First-principles data

formula; system; functional; remark; C_Q(¹⁷O) [MHz]
InGaZnO4 (amorphous); "O atom (bonded to 1 In, 1 Ga and 1 Zn; 2.54 Å from the defect) at an O vacancy holding one H (charge +1; as H on metal; the missing O was bonded to 1 In and 2 Zn; nearest metals Zn at 2.0 Å, In at 2.1 Å, Zn at 2.3 Å, Ga at 2.8 Å and Ga at 3.0 Å)"; HSE06 on r2SCAN geometries; "such values missed their lab check; a learned potential made the glass"; 5.91